DFT results

According to DFT-r2SCAN, a nearest-neighbor O_i–Sn_In pair in c-indium(III) oxide (charge +1, on the In site with 6 O at 2.13 to 2.23 Å) has an atoms-in-molecules (AIM) charge of one indium atom 4.0 Å from the defect's center of 1.93 e.